Q: What does transition-state theory on r²SCAN+rVV10 give for (1-ethyl-1,4-cyclohexadiene)(ethylbenzene)ruthenium adsorbed on a full inhibitor layer of pyridine (bound by pyridine → pyridine*; 2.5 per nm²) on bare (0001) face of ruthenium (surface cell area 1.57 nm², p = 10 Pa) (remark: not checked against measurements; with estimated vibrations)?
A: The log10 of the equilibrium fractional coverage by the intact molecule, ignoring reactions (250 °C) is -5.9.

Task: estimate the B2GP-PLYP-D3(BJ)//ωB97X-D3(BJ) result for the gas-phase dissociative electron attachment e⁻ + Ir(acac)2 → Ir(acac) + acac⁻ (acac: acetylacetonato) (remark: not checked against measurements).
Answer: thermochemical threshold energy at 0 K 2.33 eV

Q: What does DFT (r2SCAN) give for Al3NiY3Ge2 in P-62m (structure optimized with r2SCAN)?
A: The ballistic conductance per area (across the (0001) plane) is 0.250 ×10¹⁵ S/m², the ballistic conductance per area (across the (10-10) plane) is 0.363 ×10¹⁵ S/m², the ballistic conductance per area (across the (11-20) plane) is 0.364 ×10¹⁵ S/m² and the ballistic conductance per area (across the (10-11) plane) is 0.316 ×10¹⁵ S/m².

Task: estimate the transition-state theory on HSE06-D3(BJ)//r²SCAN+rVV10 result for the reaction Mo(CO)6 → MoC6O6(NH2)* (in which the surface's Si-N bond parts, with what it took from the surface in brackets) at a full inhibitor layer of pivalic acid (bound by tBuCOOH + NH2* → C5H9O2* + NH3; 3.4 per nm²), less one molecule per cell, on amorphous Si3N4 surface with 4.3 NH2 nm⁻² and 4.3 NH nm⁻² (surface cell area 1.16 nm², p = 10 Pa) (remark: not checked against measurements; its edge-sharing tetrahedra may be unusually reactive; one patch of a glass that a learned potential made; the slab has a lower form; with estimated vibrations).
Answer: log10 of the rate constant of the reaction from the adsorbed state in s⁻¹ (250 °C) -12.2

Q: What does r²SCAN+rVV10 give for polar orthorhombic (Pca21) Hf0.5Zr0.5O2 with Ge on 6.25% of the cation sites ((001) film at -1% biaxial strain, one quasi-random Hf15Zr15Ge2O64 cell, uniform polarization reversal through the tetragonal structure)?
A: The mean travel of the anions relative to the cations is 0.511 Å and the effective charge of an anion over its travel is -1.97 e.

Task: estimate the hybrid DFT (HSE06) result for interstitial O in amorphous In-Ga-Zn oxide (In:Ga:Zn = 1:4:1) (at a site where it rests at charge 0 as a peroxide ion, with O bonded to Ga at 1.91 Å, Zn at 1.94 Å, and O bonded to Ga at 1.86 Å, In at 2.26 Å, Fermi level at the conduction band minimum, against ½O2) (remark: a learned potential made the glass; not checked against measurements, and a related check on crystals missed; one site in one model).
Answer: formation energy (charge -2) -1.45 eV

Task: estimate the ωB97X-D3(BJ) result for the ligand redistribution AlF3(g) + SiH2I2(g) → AlF2I(g) + SiH2FI(g).
Answer: activation entropy at 298 K and 1 bar (from separated reactants, singlet path) -165.4 J/(mol K) and zero-point contribution to the activation enthalpy (from separated reactants, singlet path) 4.1 kJ/mol

Task: estimate the hybrid DFT (HSE06) result for the Cu_Ti defect in anatase (titanium dioxide) (charge -2, spin 1/2, about C2v symmetry, nucleus: Ti with 6 O at 1.83 to 2.02 Å, 2.99 Å from the atom with the most spin, mean of 4 alike) (remark: not checked against measurements).
Answer: quadrupole coupling eQVzz/h of ⁴⁷Ti -12.7 MHz and field-gradient asymmetry η 0.14